Simulation summary

formula & space group & functional & remark & formation energy per atom [eV atom⁻¹] \\
\hline
RuAgO$_4$ & I$\bar{4}$, No. 82 & DFT (PBEsol) & - & -0.52 \\
NaCaAsO$_4$ & I$\bar{4}$, No. 82 & DFT (PBEsol) & - & -2.02 \\
MgVGe & P4/nmm, No. 129 & r²SCAN+SOC & - & -0.30 \\
Zr2WMo & P4mm & r²SCAN-L & doubtful: it includes the strain energy of another functional's geometry & 0.04 \\
HfZrSe2Te2 & Pm & optB88-vdW & - & -1.23 \\
V2RhC & P63/mmc & AM05 & doubtful: it includes the strain energy of another functional's geometry & -0.54 \\
PdNiSb & F-43m & MS2 & - & -0.26 \\
Nb$_4$SiGeC$_2$ & P$\bar{6}$m2, No. 187 & DFT (LDA) & doubtful: it includes the strain energy of another functional's geometry & -0.64 \\
TiV$_2$Ir & P4$_2$/mmc, No. 131 & DFT (PBEsol) & - & -0.53 \\
Ni$_2$CuAl$_4$ & I4/mmm, No. 139 & DFT (PBEsol) & - & -0.42 \\
AgInAu$_2$Sn$_2$ & R3m, No. 160 & mBEEF & doubtful: it includes the strain energy of another functional's geometry & -0.27 \\
Hf3S3Se2Te & R3 & r²SCAN+D3(BJ) & - & -1.62 \\
LiCu$_2$VSeS$_3$ & Cm, No. 8 & PET-OMat-S (machine-learned potential) & - & -0.76 \\
Ba$_2$PtZnN & P4/mmm, No. 123 & hybrid DFT (HSE06) & doubtful: it includes the strain energy of another functional's geometry & -0.40 \\
SrCaCu$_2$Ga$_2$ & P$\bar{3}$m1, No. 164 & DFT (r2SCAN) & - & -0.31 \\
InGaAl4N4P2 & Cm & hybrid DFT (HSE06) & - & -0.54 \\
BaPtSeO6 & P312 & DFT (PBEsol) & - & -1.31 \\
YAu2Al2 & I4/mmm & r²SCAN+SOC & - & -0.83 \\
Sc$_2$Mn$_2$Ni$_3$Rh & Fmmm, No. 69 & optB86b-vdW & doubtful: it includes the strain energy of another functional's geometry & -0.34 \\
WMo$_2$S$_2$Se$_4$ & Cm, No. 8 & optB88-vdW & - & -0.78 \\
NaAgS & P6$_3$/mmc, No. 194 & DFT (LDA) & - & -0.63 \\
Pb$_5$SnTe$_6$ & P$\bar{3}$m1, No. 164 & DFT (r2SCAN) & - & -0.47 \\
LiGaS2 & I-42d & DFT (LDA) & - & -1.11 \\
PdSnSe$_3$ & C2/m, No. 12 & rVV10 & - & -0.28 \\